Crystal & Case & Functional & Remark & Activation barrier (from the adsorbed state) [eV] & Transition-state energy (relative to the separated reactants) [eV] & Reverse barrier [eV] \\
\hline
α-cristobalite SiO$_{2}$(101) with 4.9 single Si-OH groups per nm² & reaction O-Sc(C5H5)2* + O3 → O-Sc(C5H5)(C5H5O3)* (oxidant's insertion; following O-H* + ScCp3 → O-Sc(C5H5)2* + CpH; the grafted Sc is bonded to one O and one OH of the surface), surface cell area 1.63 nm² & RPBE//r2SCAN+rVV10 & not checked against measurements; one determinant describes ozone poorly & 0.40 & 0.17 & 0.79 \\